Simulation summary

Task: estimate the DFT (r2SCAN) result for double perovskite Sr₂InTaO₆.
Answer: wave-like tunneling fraction of the lattice thermal conductivity at room temperature calculated with r2SCAN 13 %, mean phonon Γ/ω (r2SCAN, 300 K) 2.8 %, maximum directional lattice thermal conductivity at room temperature from the Boltzmann transport equation with r2SCAN 4.20 W m⁻¹ K⁻¹, Λ_50 at room temperature (phonon BTE, r2SCAN) 26.4 nm, mean κ_lat at room temperature with no phonon–isotope scattering (r2SCAN phonon BTE) 4.05 W m⁻¹ K⁻¹ and τ_4ph⁻¹/τ_tot⁻¹ for heat-carrying modes (r2SCAN-BTE, T = 300 K) 9 %

Q: What does r²SCAN+rVV10 give for YTe₂ in P4/nmm?
A: The energy width of the hyperbolic regime is 1.20 eV, the metric chroma (C*) is 15, the L* value is 59, the a* (+ red, − green) is 7, the yellowness (b*) is -13 and the smallest eigenvalue of the plasma frequency tensor is 0.25 eV.

Q: What does hybrid DFT (HSE06) give for HgW2PS3 in P-6m2?
A: The average volume per atom is 27 Å³ per atom.

Q: What does DFT (r2SCAN) give for BaAuPb₃ in P4/nmm?
A: The average volume per atom is 32 Å³ per atom.

Task: estimate the DFT (r2SCAN) result for Ti₂AlSb₃ in P4̄m2.
Answer: net magnetic moment μ 0.0 μB per atom

Q: What does DFT (r2SCAN) give for Na₃PO₄ in P2₁3?
A: The ε_∞ is 2.29, the lowest optical phonon frequency is -88 cm-1 and the top of the phonon spectrum at Γ with the LO–TO correction applied is 1136 cm-1.

Task: estimate the r²SCAN+rVV10, an upper bound result for Ge2P2S6 in Pc.
Answer: stabilisation energy of the polar phase relative to the non-polar reference 11.4 meV per atom and polarisation switching energy barrier E_b 51.6 meV per atom

Task: estimate the PET-MAD, by classical dynamics result for RbK₂InP₂ in Ibam (temperature: 800).
Answer: average coefficient of linear thermal expansion between 300 K and 800 K from MD simulations using a universal machine-learning potential 25.2 ppm/°C

Task: estimate the r²SCAN+rVV10 result for GePSe in C2.
Answer: maximum eigenvalue of the hole effective-mass tensor 1.62 m0, splitting between the top two valence bands at the VBM 0.54 eV, minimum energy separation to the next conduction band for states near the CBM 0.49 eV, minimum splitting between the top two valence bands near the VBM 0.35 eV and avg. intralayer hole eff. mass 1.00 m0

Task: estimate the DFT (r2SCAN) result for Pt₂CuGa in P4/mmm.
Answer: ΔH_f -0.5 eV atom⁻¹

Task: estimate the r²SCAN+rVV10 result for Ca₂BeI₄Br₂ in Cm.
Answer: ρ_calc 3.98 g/cm3 and cohesive energy (E_coh) 3.42 eV atom⁻¹

Q: What does DFT (r2SCAN) give for K2SrTa2O7 in I4/mmm?
A: The ΔH_f is -3.0 eV atom⁻¹.